[AM05] Ti2GeSi3 in P4/nmm: average DOS within approximately ±0.4 eV of the Fermi level = 0.803 states/eV per atom
[DFT-r2SCAN] NiS in Fm-3m, #225: average DOS within approximately ±0.4 eV of the Fermi level = 0.658 states/eV per atom, Γ-point frequency of the computational cell's topmost phonon branch = 303.2 1/cm
[rVV10] HgGeTe in P3m1, #156: average DOS within approximately ±0.4 eV of the Fermi level = 0.147 states/eV per atom
[DFT-HSE06] Gd5YAg4Al2 in I4/mmm, #139: average DOS within approximately ±0.4 eV of the Fermi level = 0.573 states/eV per atom, spin polarisation in the vicinity of the Fermi level = 21.38 %, maximum site-projected spin moment = 7.254 μB, energy of mixing ΔE_mix (reference states: Y3Ag2Al and Gd3Ag2Al, both in space group P4/mmm) = 0.073 meV per atom
[r2SCAN+rVV10] 1T-PdS2: average DOS within approximately ±0.4 eV of the Fermi level = 0.301 states/eV per atom
[LAK] ZrTi5N6 in P-3m1, #164: average DOS within approximately ±0.4 eV of the Fermi level = 0.387 states/eV per atom
[DFT-PBEsol] NiAs-type PtBi in P6_3/mmc, #194: average DOS within approximately ±0.4 eV of the Fermi level = 0.488 states/eV per atom, Γ-point frequency of the computational cell's topmost phonon branch = 127.0 1/cm
[optB86b-vdW] Ba2SrMg in Cmmm, #65: average DOS within approximately ±0.4 eV of the Fermi level = 1.322 states/eV per atom